DFT results

At the PBEsol+D3 level, krypton (Kr) [Fm-3m] (at a pressure of 6 GPa) (remark: doubtful) shows a hole effective mass (harmonic mean over directions) of 0.954 m_0.
At the r2SCAN+D3(BJ) level, C2N2S2Se [Pnma] (at 0.5 GPa) shows a hole effective mass (harmonic mean over directions) of 2.072 m_0.
At the hybrid DFT (HSE06) level, LaYSiN2O2 [P3m1] (on the lattice of LaYCN2O2) (remark: doubtful) shows a hole effective mass (harmonic mean over directions) of 1.780 m_0.
According to PBEsol+D3(BJ), C16H22S8 [P-1] (remark: doubtful) has a hole effective mass (harmonic mean over directions) of 5.980 m_0.
At the LDA (VWN) level, Pb3Be3S2Se4 [Cm] (+1.5% [010] uniaxial strain) shows a hole effective mass (harmonic mean over directions) of 0.625 m_0.
According to DFT (r2SCAN), Li2ZnGeS4 [Pmn2_1] has a hole effective mass (harmonic mean over directions) of 0.855 m_0.
According to rVV10, PdTe2Br6 [P-1] (at a pressure of 2 GPa) has a hole effective mass (harmonic mean over directions) of 0.887 m_0.
According to rev-vdW-DF2, Pb3Cl4Br2 [P-3m1] (remark: doubtful) has a hole effective mass (harmonic mean over directions) of 2.349 m_0.
According to rev-vdW-DF2, lead zirconium oxide (PbZrO3) [Pbam] ((001) plane strained biaxially by +3%) has a hole effective mass (harmonic mean over directions) of 0.660 m_0.
According to DFT (PBEsol), zinc tantalate (ZnTa2O6) [C2] ((001) plane strained biaxially by +1.2%) has a hole effective mass (harmonic mean over directions) of 1.898 m_0, a total energy per atom referenced to zero strain of 2.631 meV per atom and a mean in-plane stress σ∥ (positive = tensile) of 3.085 GPa.
According to DFT (LDA), SnPbCd2Br4I4 [P-1] (+2.25% biaxial strain in the (100) plane, other dimensions held) has a hole effective mass (harmonic mean over directions) of 1.301 m_0.
According to DFT (r2SCAN), AgIn2F7 (silver indium fluoride) [R-3m] (remark: doubtful) has a hole effective mass (harmonic mean over directions) of 6.182 m_0.
At the GLLB-SC level, ordered MgSe0.5S0.5 [P-4m2] ([100] axis strained by -3%, remaining dimensions unchanged) (remark: doubtful) shows a hole effective mass (harmonic mean over directions) of 0.703 m_0.
At the DFT (r2SCAN) level, CdZn5SSe5 [P3m1] (-1.6% [11-20] uniaxial strain) shows a hole effective mass (harmonic mean over directions) of 0.366 m_0, a total energy per atom referenced to zero strain of 1.462 meV per atom and a σ (uniaxial, tension positive) of -1.188 GPa.
At the DFT (PBEsol) level, Sr2In2Se5 (strontium indium selenide) [Ima2] shows a hole effective mass (harmonic mean over directions) of 0.391 m_0.
At the rVV10 level, C11H12FIN4O3 [P1] (at a pressure of 2 GPa) shows a hole effective mass (harmonic mean over directions) of 1.927 m_0.